Calculations on Cu on B's site in BN in F-43m (charge 0, spin 1, about C2v symmetry, nucleus: B with 4 N at 1.53 to 1.57 Å, 2.65 Å from the atom with the most spin, mean of 4 alike) with HSE06 yield a quadrupole coupling eQVzz/h of ¹¹B of -0.21 MHz, a field-gradient asymmetry η of 0.10, a net spin on the atom (in its Voronoi cell) of -0.004 electrons, a net s spin on the atom (in its PAW sphere) of -0.002 electrons and a net p spin on the atom (in its PAW sphere) of -0.007 electrons.
With r²SCAN on HSE06 geometries, we obtain for B on Ga's site next to Ga on As's site in zinc-blende GaAs in F-43m (charge -1, spin 1/2, about Cs symmetry, nucleus: B with 1 Ga at 2.12 Å and 3 As at 2.15 Å, part of the defect, 2.12 Å from the atom with the most spin) a quadrupole coupling eQVzz/h of ¹¹B of -1.28 MHz and a net spin on the atom (in its Voronoi cell) of -0.002 electrons.
With r²SCAN on HSE06 geometries, we obtain for the boron-fluorine pair (B_{Mg}–F_{O}) in rock-salt MgO (charge +1, spin 1/2, about Cs symmetry, nucleus: B with 3 O at 1.51 to 1.53 Å and 3 Mg at 2.53 to 2.54 Å, part of the defect and with the most spin) a quadrupole coupling eQVzz/h of ¹¹B of -1.38 MHz and a net spin on the atom (in its Voronoi cell) of 0.644 electrons.